Calculated properties

We ran r2SCAN on the (201) surface of BaHf(PO4)2 [C2/m] and found that its E_surf is 0.8 J/m^2.